Calculated properties

## CaSn<sub>4</sub>Te<sub>5</sub> (space group No. 65)
HSE06 results
calculated band gap E<sub>g</sub>: 0.5 eV

## beta-PbF<sub>2</sub>
r2SCAN+rVV10 results
calculated band gap E<sub>g</sub>: 4.9 eV
experiment: band gap 5.0 eV (cubic)

## Cs<sub>6</sub>Si<sub>43</sub>H<sub>6</sub> (space group No. 155)
HSE06 results
calculated band gap E<sub>g</sub>: 0.6 eV

## CsMg<sub>5</sub>ZnAl<sub>5</sub>Te<sub>14</sub> (space group No. 1), start: r²SCAN
GW (G0W0@r2SCAN) results
calculated band gap E<sub>g</sub>: 3.6 eV

## Na<sub>2</sub>SeO<sub>4</sub> (space group No. 63)
HSE06 results
calculated band gap E<sub>g</sub>: 5.6 eV

## BiZn<sub>2</sub>AlTe<sub>2</sub> (space group No. 156)
HSE06 results
calculated band gap E<sub>g</sub>: 1.2 eV

## Rb<sub>2</sub>BaPdV<sub>2</sub>O<sub>8</sub> (space group No. 2)
HSE06 results
calculated band gap E<sub>g</sub>: 3.5 eV

## Pb<sub>2</sub>Bi (space group No. 164)
r2SCAN results
calculated band gap E<sub>g</sub>: 0.0 eV

## CsNaIn<sub>2</sub>Te<sub>4</sub> (space group No. 124)
r2SCAN+rVV10 results
calculated band gap E<sub>g</sub>: 1.1 eV

## B<sub>6</sub>TeO<sub>12</sub> (space group No. 168)
HSE06 results
calculated band gap E<sub>g</sub>: 5.7 eV

## Cs2S2O5 (space group P21/m)
HSE06 results
calculated band gap E<sub>g</sub>: 4.7 eV

## ZnSnP2 (space group Pmc21)
HSE06 results
calculated band gap E<sub>g</sub>: 1.4 eV
experiment: ZnSnP2 (I-42d): band gap 1.66 eV (298 K, direct)